Calculated properties

| Compound | Space group | Case | Functional | Remark | Result |
|---|---|---|---|---|---|
| SnWS3Se | No. 156 | +1% biaxial strain in the (0001) plane | PBE+D3(BJ) | - | strain energy 2.736 meV/atom; mean in-plane normal stress in the tension-positive convention 2.264 GPa |
| InGaSe2 | - | sheet, +1.2% biaxial strain in its plane | PET-OMat-S (machine-learned potential) | - | strain energy 2.132 meV/atom; average in-plane stress σ_2D (+ tensile, − compressive) 0.821 N/m |
| SnPtS2Se2 | No. 6 | +2.4% uniaxial strain along [010], other dimensions held | MACE-MPA-0+D3(BJ) (machine-learned potential) | - | strain energy 5.325 meV/atom; uniaxial stress (+ tensile, − compressive) 3.180 GPa |
| Ga2ScN3 | No. 186 | +2.4% uniaxial strain along [11-20], other dimensions held | CHGNet 0.3.0+D3(BJ) (machine-learned potential) | - | strain energy 4.980 meV/atom; uniaxial stress (+ tensile, − compressive) 5.156 GPa |
| B2NP | No. 156 | +1% biaxial strain in the (11-20) plane | PBE | - | strain energy 2.956 meV/atom; mean in-plane normal stress in the tension-positive convention 5.422 GPa |
| Ti7Nb2 | P-6m2 | +1.6% uniaxial strain along [0001], other dimensions held | PET-OMat-S (machine-learned potential) | - | strain energy 3.422 meV/atom; uniaxial stress (+ tensile, − compressive) 3.901 GPa |
| Ge2Si | No. 156 | +1.5% biaxial strain in the (0001) plane | PBEsol | - | strain energy 5.487 meV/atom; mean in-plane normal stress in the tension-positive convention 2.621 GPa |
| ordered ZnS0.5Se0.5 | No. 156 | -0.75% biaxial strain in the (0001) plane | LDA | - | strain energy 1.226 meV/atom; mean in-plane normal stress in the tension-positive convention -1.183 GPa |
| HfPtSi | No. 216 | +3% uniaxial strain along [001], other dimensions held | rev-vdW-DF2 | - | strain energy 11.42 meV/atom; uniaxial stress (+ tensile, − compressive) 6.390 GPa |
| W2MoO9 | No. 65 | +1.5% uniaxial strain along [001] | MACE-MPA-0 (machine-learned potential) | - | strain energy 5.249 meV/atom; uniaxial stress (+ tensile, − compressive) 7.025 GPa |
| ordered Ca0.5Sr0.5TiO3 | No. 99 | +1.5% biaxial strain in the (001) plane | PBE | - | strain energy 4.288 meV/atom; mean in-plane normal stress in the tension-positive convention 3.946 GPa |
| WSe2 | - | free-standing 2D crystal, +2% biaxial strain in its plane | PBE | - | strain energy 10.60 meV/atom; average in-plane stress σ_2D (+ tensile, − compressive) 2.616 N/m |
| ordered InP0.75As0.25 | No. 160 | +1.12% shear strain between [1-100] and [0001] | PBEsol | - | strain energy 0.278 meV/atom; stress in shear 0.305 GPa |
| Hf5N5O2 | No. 12 | -1.5% uniaxial strain along [010] | r²SCAN | doubtful | strain energy 4.500 meV/atom |
| ZrCuSi2 | No. 129 | -3% biaxial strain in the (001) plane | PET-MAD-S 1.6 (machine-learned potential) | - | strain energy 21.59 meV/atom; mean in-plane normal stress in the tension-positive convention -7.894 GPa |
| In5Al3N8 | C2/m | +1% biaxial strain in the (010) plane | SevenNet-l3i5 (machine-learned potential) | - | strain energy 2.589 meV/atom; mean in-plane normal stress in the tension-positive convention 3.620 GPa |
| HfSnS4 | No. 164 | +1.2% biaxial strain in the (0001) plane | LDA | - | strain energy 2.935 meV/atom; mean in-plane normal stress in the tension-positive convention 1.965 GPa |
| Al3PAs2 | Imm2 | +2% uniaxial strain along [100], other dimensions held | PET-OMat-S (machine-learned potential) | - | strain energy 3.816 meV/atom; uniaxial stress (+ tensile, − compressive) 2.630 GPa |
| LuFe2O4 | C2/m | +2% biaxial strain in the (001) plane, other dimensions held | MACE-MPA-0 (machine-learned potential) | - | strain energy 2.863 meV/atom; mean in-plane normal stress in the tension-positive convention 5.395 GPa |
| Ba2TiSnO6 | No. 123 | +3% biaxial strain in the (110) plane, other dimensions held | rigid-ion Morse (force field) | - | strain energy 24.23 meV/atom; mean in-plane normal stress in the tension-positive convention 8.872 GPa |
| ZrSi2O6 | No. 21 | -3% uniaxial strain along [010] | PBEsol | - | strain energy 3.401 meV/atom; uniaxial stress (+ tensile, − compressive) -1.926 GPa |
| ordered In0.4Ga0.6As | No. 160 | +1.5% biaxial strain in the (0001) plane, other dimensions held | PET-MAD-S 1.6+D3(BJ) (machine-learned potential) | - | strain energy 4.876 meV/atom; mean in-plane normal stress in the tension-positive convention 2.051 GPa |
| Fe3Ni2 | No. 69 | +0.5% biaxial strain in the (001) plane | EAM (force field) | - | strain energy 0.633 meV/atom; mean in-plane normal stress in the tension-positive convention 1.785 GPa |
| CoPt3Ni4Si8 | No. 8 | -1% uniaxial strain along [001] | SevenNet-0 (machine-learned potential) | - | strain energy 0.352 meV/atom; uniaxial stress (+ tensile, − compressive) -0.828 GPa |
| ordered PbS0.5Se0.5 | - | free-standing 2D crystal, +2% uniaxial strain in its plane, at right angles to a shortest lattice vector | PET-OMat-S (machine-learned potential) | - | strain energy 1.227 meV/atom; in-plane uniaxial stress (+ tensile, − compressive) 0.402 N/m |
| RbHgF3 | No. 221 | +3% biaxial strain in the (001) plane | CHGNet 0.3.0 (machine-learned potential) | - | strain energy 7.808 meV/atom; mean in-plane normal stress in the tension-positive convention 2.200 GPa |
| GeSi5 | No. 156 | +2.25% biaxial strain in the (0001) plane, other dimensions held | PET-OMat-S (machine-learned potential) | - | strain energy 13.25 meV/atom; mean in-plane normal stress in the tension-positive convention 4.282 GPa |
| InP | - | +3.6% shear strain between [110] and [001] | PET-MAD-S 1.6 (machine-learned potential) | - | strain energy 4.359 meV/atom; stress in shear 1.508 GPa |
| cubic SrTiO3 | No. 221 | -1% biaxial strain in the (111) plane | PBE | - | strain energy 2.949 meV/atom; mean in-plane normal stress in the tension-positive convention -3.641 GPa |
| SnMoS4 | No. 187 | -0.75% biaxial strain in the (0001) plane | LDA | - | strain energy 1.753 meV/atom; mean in-plane normal stress in the tension-positive convention -2.024 GPa |
| PdCu7In4 | No. 164 | +1% uniaxial strain along [11-20], other dimensions held | PET-OMAD-S (machine-learned potential) | - | strain energy 0.699 meV/atom; uniaxial stress (+ tensile, − compressive) 1.492 GPa |
| ordered Hf0.5Zr0.5TeSe | - | free-standing 2D crystal, +0.8% biaxial strain in its plane | PBE | - | strain energy 1.154 meV/atom; average in-plane stress σ_2D (+ tensile, − compressive) 0.548 N/m |